First-principles data

Compound  Symmetry  System  Theory  Remark  Result
CoNi2Si6  P-3m1  +2.4% uniaxial strain along [0001], other dimensions held  SevenNet-0 (machine-learned potential)  -  strain energy E_s 4.185 meV atom⁻¹; uniaxial stress (+ tensile, − compressive) 4.229 GPa
PtSeTe  P-3m1, #164  P-3m1 atomic arrangement with 25% mixed pairs  r²SCAN+rVV10  -  theoretical energy gap 0.0 eV
ordered Ga0.25Al0.75As  P2/m, #10  (100) biaxial strain, ε = +1%  GFN1-xTB (tight binding)  doubtful: it relaxed to a cell whose proportions differ from the given one's by over 8%  V/N 18 Å3/atom
SnGe3SSe3  Pm  +3.6% uniaxial strain along [010]  rev-vdW-DF2  -  strain energy E_s 4.656 meV atom⁻¹; uniaxial stress (+ tensile, − compressive) 1.723 GPa